First-principles data

1. tetragonal Mo<sub>2</sub>Al (space group I4/mcm): DFT-PBEsol electronic density of states near the Fermi level (within about 0.2 eV) 0.746 states/eV per atom, G<sub>VRH</sub> 97.92 GPa, Hill Young's modulus E<sub>H</sub> 253.7 GPa, elastic stiffness c11 317.9 GPa, elastic stiffness c12 177.3 GPa, elastic stiffness c13 128.8 GPa
2. hexagonal V<sub>4</sub>SiC<sub>2</sub>P (space group P-6m2): DFT-r2SCAN electronic density of states near the Fermi level (within about 0.2 eV) 0.526 states/eV per atom
3. orthorhombic HfMoN<sub>2</sub> (space group Pmmn): r²SCAN+SOC electronic density of states near the Fermi level (within about 0.2 eV) 0.509 states/eV per atom
4. trigonal HfNb<sub>2</sub>Se<sub>6</sub> (space group P-31m): r²SCAN+D3(BJ) electronic density of states near the Fermi level (within about 0.2 eV) 0.518 states/eV per atom
5. rhombohedral InGaNSb (space group R3m): DFT-r2SCAN (remark: doubtful: this method may have relaxed the cell to another structure than the given one) electronic density of states near the Fermi level (within about 0.2 eV) 0.233 states/eV per atom
6. rhombohedral GeSi<sub>7</sub>C<sub>2</sub> (space group R3m), -2% biaxial strain in the (0001) plane: DFT-HSE06 electronic density of states near the Fermi level (within about 0.2 eV) 0.071 states/eV per atom, strain energy per atom 9.723 meV/atom, mean biaxial stress (tension positive) -4.879 GPa
7. orthorhombic VAl (space group Cmmm): r²SCAN-L electronic density of states near the Fermi level (within about 0.2 eV) 0.606 states/eV per atom, ⟨v<sub>F</sub>⟩ 3.729 10⁵ m/s
8. hexagonal Ti<sub>6</sub>HfAl (space group P-6m2): WC electronic density of states near the Fermi level (within about 0.2 eV) 0.904 states/eV per atom
9. tetragonal V<sub>2</sub>Fe<sub>3</sub>Al (space group P4/mmm): DFT-PBEsol electronic density of states near the Fermi level (within about 0.2 eV) 0.837 states/eV per atom, spin polarisation of the electronic states near the Fermi level 51.46 %, G<sub>VRH</sub> 113.2 GPa, Hill Young's modulus E<sub>H</sub> 291.6 GPa, elastic stiffness c11 375.0 GPa, elastic stiffness c12 162.8 GPa
10. rhombohedral LaYBi<sub>2</sub> (space group R-3m), -1% biaxial strain in the (10-10) plane: DFT-PBEsol electronic density of states near the Fermi level (within about 0.2 eV) 0.164 states/eV per atom, ⟨v<sub>F</sub>⟩ 6.138 10⁵ m/s, strain energy per atom 1.754 meV/atom, mean biaxial stress (tension positive) -0.871 GPa
11. hexagonal SrPtP (space group P-6m2): DFT-r2SCAN electronic density of states near the Fermi level (within about 0.2 eV) 0.389 states/eV per atom, ⟨v<sub>F</sub>⟩ 7.091 10⁵ m/s
12. LaRhBN (space group P4/nmm): DFT-r2SCAN electronic density of states near the Fermi level (within about 0.2 eV) 0.201 states/eV per atom